Computed values

Ga vacancy holding 3 added H near the Al2SiO5-on-GaN(0001) interface, distance from interface 1 3.5 Å, within GaN, (0001) Ga-face in contact with Al2SiO5; hybrid DFT (HSE06) (remark: one site in one model); net spin moment (charge state +1): 1 μB; largest Hirshfeld spin of one atom, on N (charge state +1): 0.73 μB
N on Si's site with added H near the interface of SiO2 on Si0.75Ge0.25(001) strained to Si, 3.8 Å into the Si0.75Ge0.25 from interface 1; hybrid DFT (HSE06) (remark: one site in one model; the passivant doesn't stay bonded at the defect); net spin moment (charge state 0): 0.00 μB
O-vacancy–2H complex near the interface of a HfO2 overlayer on GaN(0001), 0.8 Å into amorphous HfO2 from interface 1 (Ga face, (0001), of GaN); hybrid DFT (HSE06) (remark: one site in one model); net spin moment (charge state 0): 0.00 μB
an N dangling bond (backed by three Ga) with added F near the interface of Al2O3 on Al0.25Ga0.75N(0001), 1.2 Å into the Al0.25Ga0.75N from interface 2, the N face, (000-1), of Al0.25Ga0.75N against Al2O3; hybrid DFT (HSE06) (remark: one site in one model; the passivant doesn't stay bonded at the defect; the defect moves or rebonds away from this site; its depth differs with its charge); net spin moment (charge state -1): 1 μB; length of the F atom's shortest bond, to Al (charge state -1): 1.869 Å; intrinsic atomic orbital (IAO) charge of the F atom (charge state -1): -0.52 e; largest Hirshfeld spin of one atom, on N (charge state -1): 0.77 μB
V_O–Cl complex near the a-Al2O3/a-SiO2 interface, 1.2 Å into the a-Al2O3 from interface 1; hybrid DFT (HSE06) (remark: one site in one model); net spin moment (charge state +1): 0.00 μB; length of the Cl atom's shortest bond, to Al (charge state +1): 2.319 Å; intrinsic atomic orbital (IAO) charge of the Cl atom (charge state +1): -0.15 e
C_Si near the interface of SiO2 with the polar (0001) and (000-1) faces of 4H-SiC, depth 2.3 Å in a-SiO2 from interface 2 with the C face (000-1) of 4H-SiC, site with 4 O neighbours; hybrid DFT (HSE06) (remark: one site in one model; involves a charge that breaks a bond of the interface's own); net spin moment (charge state -2): 0.00 μB; length of the C atom's shortest bond, to O (charge state -2): 1.375 Å; intrinsic atomic orbital (IAO) charge of the C atom (charge state -2): 0.81 e
•N≡Ga2Al dangling bond with an added F, near the interface of Si3N4 on polar-face Al0.25Ga0.75N, distance from interface 2 1.1 Å, within Al0.25Ga0.75N, (000-1) N-face in contact with Si3N4; hybrid DFT (HSE06) (remark: one site in one model; the passivant doesn't stay bonded at the defect; the defect moves or rebonds away from this site); net spin moment (charge state -2): 0.00 μB; length of the F atom's shortest bond, to Si (charge state -2): 1.710 Å; intrinsic atomic orbital (IAO) charge of the F atom (charge state -2): -0.52 e
W on Si's site near the interface of pseudomorphic Si0.75Ge0.25 on Si(001), 2.1 Å into the Si0.75Ge0.25 from interface 1, at a site bonded to 4 Si; hybrid DFT (HSE06) (remark: one site in one model); net spin moment (charge state -1): 1 μB; length of the W atom's shortest bond, to Si (charge state -1): 2.405 Å; intrinsic atomic orbital (IAO) charge of the W atom (charge state -1): 0.19 e; largest Hirshfeld spin of one atom, on W (charge state -1): 0.81 μB
near-interfacial arsenic vacancy in the HfO2/GaAs(110) system, 5.0 Å deep in GaAs, measured from interface 1 (upper (110) face of GaAs against HfO2), 4 Ga neighbours; hybrid DFT (HSE06) (remark: one site in one model); net spin moment (charge state +3): 0.00 μB; shortest distance across the vacancy, Ga-Ga (charge state +3): 4.81 Å
near-interfacial O_i defect in an a-Al2O3/a-InGa3Zn2O8 stack, 2.2 Å inside amorphous InGa3Zn2O8 from interface 1, 1×Al + 1×In + 1×Zn bonding in charge state +2, 2×Al + 1×Ga + 1×Zn in charge state -2; hybrid DFT (HSE06) (remark: one site in one model; its depth differs with its charge); net spin moment (charge state -1): 1 μB; length of the O atom's shortest bond, to Al (charge state -1): 1.885 Å; intrinsic atomic orbital (IAO) charge of the O atom (charge state -1): -0.57 e; largest Hirshfeld spin of one atom, on O (charge state -1): 0.61 μB
interstitial hydrogen near the interface between amorphous HfO2 and monolayer WS2, depth 0.4 Å in 1L-WS2 (from interface 1), 1 O neighbours at q = +1, 1 Hf neighbours at q = -1; HSE06+D3(BJ) (remark: one site in one model); net spin moment (charge state 0): 1 μB; length of the H atom's shortest bond, to S (charge state 0): 1.398 Å; intrinsic atomic orbital (IAO) charge of the H atom (charge state 0): 0.06 e; largest Hirshfeld spin of one atom, on W (charge state 0): 0.50 μB
missing Si atom close to the SiO2/Si(111) heterointerface, Si side of interface 2, 0.7 Å in, 1×O + 3×Si bonding; hybrid DFT (HSE06) (remark: one site in one model); net spin moment (charge state -2): 0.00 μB; shortest distance across the vacancy, O-Si (charge state -2): 1.72 Å
an O vacancy with added S near the interface of amorphous Al2O3 on amorphous InGaZnO4, 5.1 Å into the amorphous Al2O3 from interface 1; hybrid DFT (HSE06) (remark: one site in one model; the passivant doesn't stay bonded at the defect; the defect moves or rebonds away from this site); net spin moment (charge state +6): 0.00 μB; length of the S atom's shortest bond, to O (charge state +6): 1.529 Å; intrinsic atomic orbital (IAO) charge of the S atom (charge state +6): 1.75 e
S vacancy with added F near the interface of amorphous HfO2 on monolayer MoS2, 1L-MoS2 side of interface 1, defect-interface separation 1.5 Å; HSE06+D3(BJ) (remark: one site in one model); net spin moment (charge state -2): 1 μB; length of the F atom's shortest bond, to Mo (charge state -2): 2.094 Å; intrinsic atomic orbital (IAO) charge of the F atom (charge state -2): -0.56 e; largest Hirshfeld spin of one atom, on Mo (charge state -2): 0.69 μB
one nitrogen atom on free-standing monolayer hexagonal BN with a B monovacancy whose 3 surrounding atoms are replaced by O, deepest site; r²SCAN+rVV10 (remark: bonds of the sheet break open; a lower state that displaces an atom of the sheet isn't counted); net spin moment: 1 μB
one NO molecule + free-standing holey graphene (six-atom ring vacancy, 6 rim atoms each decorated with a single H), in the physisorbed state; rev-vdW-DF2 on r²SCAN+rVV10 geometries; net spin moment: 1 μB
one Br atom on a free-standing hexagonal BN monolayer with one N atom and its three nearest neighbours removed and each of the 6 pore-edge atoms saturated by one H, landing-site geometry; rev-vdW-DF2 on r²SCAN+rVV10 geometries; net spin moment: 1 μB
W-for-Se substitution in a freestanding 2H-phase MoSe2 monolayer; hybrid DFT (HSE06) (remark: such sites, shapes and spins missed their lab check); net spin moment (charge +2): 0.0 μB; distance from the W atom to its nearest neighbour, Mo (charge +2): 2.45 Å; Bader charge of the W atom (charge +2): 0.54 e; net spin moment (charge +1): 1 μB; distance from the W atom to its nearest neighbour, Mo (charge +1): 2.50 Å; Bader charge of the W atom (charge +1): 0.53 e
O vacancy next to 2 substitutional N on 2 neighboring O sites, near the interface of amorphous HfO2 on amorphous In2O3, 1.0 Å into the a-HfO2 from interface 1; hybrid DFT (HSE06) (remark: one site in one model; involves a charge at which two N have bonded as N2 or its anion; the defect moves or rebonds away from this site; its depth differs with its charge); net spin moment (charge state +6): 0.00 μB
Ga dangling bond (backed by three N) after Cl addition, near the interface of SiO2 on the polar faces of Al0.25Ga0.75N, in the Al0.25Ga0.75N layer, 0.5 Å from its metal-polar (0001) boundary with SiO2 (interface 1); hybrid DFT (HSE06) (remark: one site in one model; the passivant also bonds to other atoms); net spin moment (charge state 0): 0.00 μB; length of the Cl atom's shortest bond, to Al (charge state 0): 2.426 Å; intrinsic atomic orbital (IAO) charge of the Cl atom (charge state 0): -0.13 e
Ga dangling bond with three N back-bonds and added SH near the Si3N4 interface on the polar faces of GaN, distance from interface 1 0.6 Å, within GaN, (0001) Ga-face in contact with Si3N4; hybrid DFT (HSE06) (remark: one site in one model); net spin moment (charge state 0): 0.00 μB
a Ge dangling bond (backed by two Si and one Ge) with N in place of the Ge near the interface of SiO2 on relaxed Si0.5Ge0.5(001), 1.4 Å into the Si0.5Ge0.5 from interface 1; hybrid DFT (HSE06) (remark: one site in one model); net spin moment (charge state 0): 0.00 μB; length of the N atom's shortest bond, to Si (charge state 0): 1.786 Å; intrinsic atomic orbital (IAO) charge of the N atom (charge state 0): -0.95 e
H interstitial (H_i) near the interface, o-HfO2(100) on a-Al2O3, 1.5 Å into the orthorhombic HfO2 from interface 1, bonded to 1 Hf + 1 O at charge +1, bonded to 2 Hf at charge -1; hybrid DFT (HSE06) (remark: one site in one model; the H stays a proton, with its electrons on the stack's own atoms); net spin moment (charge state 0): 1 μB; length of the H atom's shortest bond, to O (charge state 0): 1.002 Å; intrinsic atomic orbital (IAO) charge of the H atom (charge state 0): 0.32 e; largest Hirshfeld spin of one atom, on Hf (charge state 0): 0.22 μB
an As dangling bond (backed by two Ga) with added SH near the interface of Al2O3 on As-terminated GaAs(001), 0.7 Å into the GaAs from interface 1, the upper As-terminated (001) face of GaAs against Al2O3; hybrid DFT (HSE06) (remark: one site in one model; the passivant also bonds to other atoms); net spin moment (charge state +2): 0.00 μB